formula & case & theory & remark & Hf 4f7/2 XPS binding energy referred to the vacuum level of the surface before adsorption and calibrated to a single measured peak [eV] \\
\hline
hydroxylated (-111) face of monoclinic-phase HfO2 bearing 2.3 terminal and 2.3 bridging OH groups per square nanometer & surface Hf atom (bonded to 6 O, and to F of the adsorbate; 1.5 Å below the adsorbate-free surface's top heavy atom; one of 2 alike) beside reacted XeF2 (split into Xe (on Hf) and 2 × F (on Hf)), coverage = 0.76/nm2 & HSE06 ΔSCF on r2SCAN+rVV10 geometries & its lab check passed, but had no case like this; its calibration, in a metal, may not carry over; other products may be lower; less sure for a transition metal in a compound & 21.33 \\
α-cristobalite SiO2(101) with 4.9 single silanols per nm² & Hf atom (in Cl2HfO; bonded to O and 2 Cl, and to 2 O of the surface) of the adsorbed product of the step O-HfCl3* + O → O-HfOCl2* + Cl (earlier: HfCl4 binds at O-H and loses Cl as HCl), coverage 0.61 per nm² & PBEsol ΔSCF on r2SCAN+rVV10 geometries & its lab check passed, but had no case like this; its calibration, in a metal, may not carry over; the product may have lower forms; less sure, as electrons probably drifted into a level that the hole pulls down; less sure for a transition metal in a compound & 22.63 \\
Cl/Si(100)-(2×1) (1 ML, one Cl per dimer atom) & Hf atom (in C11H13Hf; bonded to 11 C, and to Cl of the surface) of reacted HfCp2Me2 (split into C11H13ClHf (with Cl from the slab, with no bond to the surface) and CH3 (on Si)), coverage = 0.85/nm2 & PBEsol ΔSCF on r2SCAN+rVV10 geometries & its lab check passed, but had no case like this; its calibration, in a metal, may not carry over; other products may be lower; less sure for a transition metal in a compound & 20.71 \\
AlN(10-10), with one OH on each top Al and one H on each top N & Hf atom (in Cl3Hf; bonded to 3 Cl, and to 2 O of the surface) of the adsorbed product of the step O-H* + HfCl4 → O-HfCl3* + HCl, coverage 1.08 per nm² & HSE06 ΔSCF on r2SCAN+rVV10 geometries & its lab check passed, but had no case like this; the surface is metastable, as it has a lower form; its calibration, in a metal, may not carry over; the product may have lower forms; less sure for a transition metal in a compound & 21.71 \\